crystal & symmetry & theory & result \\
\hline
InAlSe2 & P-1 & r2SCAN+rVV10 & mean net atomic charge of In from Bader analysis 0.62 e; mean net atomic charge of Al from Bader analysis 2.22 e; mean net atomic charge of Se from Bader analysis -1.42 e \\
MgC20N2F28 & P-1 & r2SCAN+rVV10 & mean net atomic charge of Mg from Bader analysis 1.77 e; mean net atomic charge of C from Bader analysis 0.98 e; mean net atomic charge of N from Bader analysis -1.34 e; mean net atomic charge of F from Bader analysis -0.67 e \\
YPt3P & P4mm & r2SCAN & mean net atomic charge of Y from Bader analysis 1.90 e; mean net atomic charge of Pt from Bader analysis -0.65 e; mean net atomic charge of P from Bader analysis 0.05 e \\
MgV4Ru5 & P4/mmm & r2SCAN & mean net atomic charge of Mg from Bader analysis 1.57 e; mean net atomic charge of V from Bader analysis 1.14 e; mean net atomic charge of Ru from Bader analysis -1.23 e \\
Ba2PdPuO6 & R-3 & r2SCAN+U & mean net atomic charge of Ba from Bader analysis 1.59 e; mean net atomic charge of Pd from Bader analysis 1.47 e; mean net atomic charge of Pu from Bader analysis 2.38 e; mean net atomic charge of O from Bader analysis -1.17 e \\
Pd6PtAu & C2/m & r2SCAN & mean net atomic charge of Pd from Bader analysis 0.06 e; mean net atomic charge of Pt from Bader analysis -0.20 e; mean net atomic charge of Au from Bader analysis -0.17 e \\
Ba3Bi2RuO9 & P-1 & r2SCAN & mean net atomic charge of Ba from Bader analysis 1.60 e; mean net atomic charge of Bi from Bader analysis 2.13 e; mean net atomic charge of Ru from Bader analysis 2.09 e; mean net atomic charge of O from Bader analysis -1.24 e \\
BaPd6In6 & Immm & r2SCAN & mean net atomic charge of Ba from Bader analysis 1.15 e; mean net atomic charge of Pd from Bader analysis -0.55 e; mean net atomic charge of In from Bader analysis 0.36 e \\